DFT results

Crystal  System  Functional  Remark  C_Q(²H) [MHz]  Electric field gradient asymmetry parameter
amorphous InGaZnO4  H atom (neighbours Ga at 1.77 Å (which has 3 O), In at 2.06 Å (5 O), In at 2.07 Å (5 O); nearest O at 2.44 and 2.69 Å; H at 2.27 Å) at an O vacancy holding two H (charge 0; as two H on metals; the missing O was bonded to 3 In and 1 Ga; nearest metals Ga at 1.7 Å, In at 2.1 Å, In at 2.3 Å, In at 2.6 Å and Zn at 3.4 Å)  HSE06 on r2SCAN geometries  such values missed their lab check, which had only other elements; a learned potential made the glass; the sign means little, as η is near 1  0.037  0.93